{"formula": "AlSb", "sg": "F-43m", "case": "+2% (111) biaxial strain, out-of-plane dimension fixed", "lab value": "unstrained AlSb (zincblende, F-43m): band gap = 1.62 eV", "xc": "HSEsol", "calculated bandgap [eV]": 1.48}
{"formula": "2H-MoTe2", "sg": "P63/mmc", "case": "+2% uniaxial strain along [0001], other dimensions held", "lab value": "unstrained MoTe2 (P63/mmc): band gap = 1.0 eV (single crystal, resistivity versus temperature)", "xc": "DD-r2SCANH", "calculated bandgap [eV]": 1.25}
{"formula": "Cd2Rb2SnTe4", "sg": "C2/m", "case": "using the Cs2Cd2SnTe4 cell parameters", "xc": "r2SCAN+SOC", "calculated bandgap [eV]": 1.18}
{"formula": "NaNbOCl4", "sg": "C2", "xc": "PBEsol+DMFT", "calculated bandgap [eV]": 2.73}
{"formula": "CdHg4S3Te2", "sg": "R3m", "xc": "HSE06", "calculated bandgap [eV]": 0.00}
{"formula": "ordered Mo1.5W1.5Pt", "sg": "C2", "xc": "HSEsol", "calculated bandgap [eV]": 0.00}
{"formula": "V4Cr3Fe", "sg": "C2", "xc": "HSE06", "calculated bandgap [eV]": 0.00}
{"formula": "SSe3Sn5Te", "sg": "R3m", "xc": "HISS", "calculated bandgap [eV]": 0.38}
{"formula": "ordered Sn0.25Ge1.75C", "sg": "P3m1", "case": "+1% uniaxial deformation along [11-20], cell otherwise fixed", "xc": "PBEsol+SOC", "calculated bandgap [eV]": 0.00}
{"formula": "Cu3Zn5", "sg": "Cmmm", "case": "using the Pt3Zn5 cell parameters", "xc": "HSE06", "calculated bandgap [eV]": 0.00}
{"formula": "CuNiSi2Zr", "sg": "I-4m2", "case": "uniaxial strain ∥ [100]: -2.4%", "xc": "HISS", "calculated bandgap [eV]": 0.00}
{"formula": "Al3PtRu2", "sg": "Cmmm", "case": "at 3 GPa", "xc": "HSE03", "calculated bandgap [eV]": 0.00}